- hexagonal NbMoB4 (P6/mmm): r²SCAN magnetization M 0.0 Bohr magnetons per atom
- monoclinic NbRh4Ga3 (P2_1/m): r²SCAN compression modulus 216 GPa